Calculated properties

## CaHfBr6 in Pmma
r²SCAN+D3(BJ) results
E_f: -1.91 eV/atom

## MnPt₅P in P4/mmm, tetragonal
r2SCAN results
cell volume per atom: 15.1 Å^3/atom